First-principles data

- the reaction N2H4* → NH2NH* + H* on Rh(111) precovered with 9.9 CO per nm², 1.01 nm² cell: harmonic transition-state theory on rev-vdW-DF2 (remark: this method missed its lab check on clean surfaces' barriers) log10 k<sub>f</sub>(200 °C) in s⁻¹ 0.7, log10 k<sub>f</sub>(300 °C) in s⁻¹ 2.9, log10 k<sub>f</sub>(400 °C) in s⁻¹ 4.5, log10 k<sub>b</sub> (s⁻¹ per site, unit coverages) at 300 °C 5.5